First-principles data

We ran PBEsol on HSE06 geometries on Cd on Ga's site next to Cd on Ga's site in wurtzite GaN [P63mc] (charge +1, spin 3/2, about C1 symmetry, nucleus: Ga with 4 N at 1.94 Å, 3.86 Å from the atom with the most spin) (remark: the isotropic part lacks core polarization) and found that its ⁶⁹Ga isotropic hyperfine coupling is -14.3 MHz and its anisotropic part (A∥ − a<sub>iso</sub>)/2 of the ⁶⁹Ga hyperfine interaction is 0.43 MHz.

We ran r2SCAN on HSE06 geometries on the Ca<sub>Ga</sub>-Li<sub>i</sub> complex in β-Ga<sub>2</sub>O<sub>3</sub> [C2/m] (charge +1, spin 1/2, on the Ga site with 6 O at a mean 2.00 Å, about C1 symmetry, nucleus: Ga with 4 O at 1.80 to 1.91 Å, 1.91 Å from the atom with the most spin) (remark: the isotropic part lacks core polarization; in a test radical the isotropic part was over 25% off the all-electron value) and found that its ⁶⁹Ga isotropic hyperfine coupling is -72.6 MHz and its anisotropic part (A∥ − a<sub>iso</sub>)/2 of the ⁶⁹Ga hyperfine interaction is 1.52 MHz.